amorphous HfO2 with 6.7 OH per nm², surface Hf atom (bonded to 6 O, and to N of the adsorbate; 3.2 Å below the adsorbate-free surface's top heavy atom) beside intact adsorbed SiH3(NEt2), coverage 0.84 per nm²
functional: PBEsol ΔSCF on r²SCAN+rVV10 geometries
remark: its lab check passed, but had no case like this; one small patch, and a learned potential made the glass; its calibration, in a metal, may not carry over; less sure for a transition metal in a compound
E_B(Hf 4f7/2) (adsorbate-free surface E_vac = 0, calibrated to one experimental line): 20.47 eV